PET-MAD-S 1.6 (machine-learned potential) run on NaF5 in I4_1/amd finished: lowest zone-centre optic mode frequency (negative when imaginary) = -329.3 cm^-1
PBEsol run on Mn2RuZnC in P4/mmm (remark: not the ground state) finished: lowest zone-centre optic mode frequency (negative when imaginary) = 81.54 cm^-1
PBEsol run on Fe3Se4 (triiron tetraselenide) in Fd-3m (remark: not the ground state) finished: lowest zone-centre optic mode frequency (negative when imaginary) = -69.49 cm^-1
MACE-MPA-0 (machine-learned potential) run on Mn5Pt2PdNi2 in P4/mmm finished: lowest zone-centre optic mode frequency (negative when imaginary) = 60.51 cm^-1
LDA run on COSe in R3m, +4.5% biaxial strain in the (10-10) plane finished: lowest zone-centre optic mode frequency (negative when imaginary) = 89.19 cm^-1
r2SCAN+D3(BJ) run on C18H12Br4 in P-1, at a pressure of 6 GPa finished: lowest zone-centre optic mode frequency (negative when imaginary) = 57.11 cm^-1
PBEsol run on Mo4CrNb in Cmmm finished: lowest zone-centre optic mode frequency (negative when imaginary) = 174.9 cm^-1
MACE-MPA-0 (machine-learned potential) run on CrTi2NbN4 in C2/m finished: lowest zone-centre optic mode frequency (negative when imaginary) = 101.5 cm^-1
rev-vdW-DF2 run on Hf2N2BrI in Pmm2 finished: lowest zone-centre optic mode frequency (negative when imaginary) = 44.34 cm^-1
MACE-MPA-0 (machine-learned potential) run on Ca5Al4Sn in P4/mmm finished: lowest zone-centre optic mode frequency (negative when imaginary) = 60.82 cm^-1
PET-OMat-S+D3(BJ) (machine-learned potential) run on LiRbSe in P4/nmm, under uniaxial strain of -2.4% in the [100] direction finished: lowest zone-centre optic mode frequency (negative when imaginary) = 71.24 cm^-1
MACE-MPA-0 (machine-learned potential) run on CdMn8Ta3 in P3m1 finished: lowest zone-centre optic mode frequency (negative when imaginary) = 62.80 cm^-1
rigid-ion Morse (force field) run on Al4ZrGeO10 in Amm2 finished: lowest zone-centre optic mode frequency (negative when imaginary) = 104.8 cm^-1
PET-OMat-S (machine-learned potential) run on Fe3Cr in P-6m2 finished: lowest zone-centre optic mode frequency (negative when imaginary) = 116.7 cm^-1
MEAM (force field) run on Ni5Co in C2/m finished: lowest zone-centre optic mode frequency (negative when imaginary) = 168.3 cm^-1
SevenNet-0 (machine-learned potential) run on CsK3S2 in P-4m2 finished: lowest zone-centre optic mode frequency (negative when imaginary) = 35.65 cm^-1
MACE-MPA-0 (machine-learned potential) run on Zn3Cu2CaO6 in P31m finished: lowest zone-centre optic mode frequency (negative when imaginary) = 74.40 cm^-1
PBEsol run on Al2SeS in P2/m finished: lowest zone-centre optic mode frequency (negative when imaginary) = 57.73 cm^-1
MACE-MPA-0+D3(BJ) (machine-learned potential) run on Ba2Ag2S2Se in C2/m finished: lowest zone-centre optic mode frequency (negative when imaginary) = 49.58 cm^-1
PET-OMAD-S (machine-learned potential) run on Ag8Sn in I4/mmm finished: lowest zone-centre optic mode frequency (negative when imaginary) = 84.48 cm^-1
PET-OMAD-S (machine-learned potential) run on Li2InBS4 in I-4 finished: lowest zone-centre optic mode frequency (negative when imaginary) = 105.4 cm^-1
PET-MAD-S 1.6+D3(BJ) (machine-learned potential) run on C6F4S4 in P2_1/c finished: lowest zone-centre optic mode frequency (negative when imaginary) = 36.83 cm^-1
PBEsol run on Ni2VTa3 in Fmm2 finished: lowest zone-centre optic mode frequency (negative when imaginary) = 90.69 cm^-1
MACE-MPA-0 (machine-learned potential) run on NbWAu8 in P4/m finished: lowest zone-centre optic mode frequency (negative when imaginary) = 50.87 cm^-1